DFT results

According to DFT-r2SCAN, Al2 Mn5 Si3 (C2/m, monoclinic) has a magnetization M of 0.00 μB/atom.
According to DFT-r2SCAN, Mo1 N4 Sc2 (Pmma, orthorhombic) has a magnetization M of 0.00 μB/atom.
According to r2SCAN+rVV10, Ir1 O7 Ru2 (P2₁2₁2, orthorhombic) has a magnetization M of 0.00 μB/atom.
According to r2SCAN+U, Ba1 Ni1 O2 (P4/nmm, tetragonal) has a magnetization M of 0.00 μB/atom.
According to r2SCAN+rVV10, In1 Sc3 Se4 (R3̄m, rhombohedral) has a magnetization M of 0.00 μB/atom.
At the r2SCAN+U+rVV10 level, FeTa2WO6F6 (R-3) (remark: the magnetic order is undecided) shows a magnetization M of 0.25 μB/atom.
At the r2SCAN+U+rVV10 level, Cr1 F8 Ti1 (P1̄, triclinic) shows a magnetization M of 0.00 μB/atom.
At the DFT-r2SCAN level, BaSr3Ti2Tc2O12 (P4/mmm) shows a magnetization M of 0.00 μB/atom.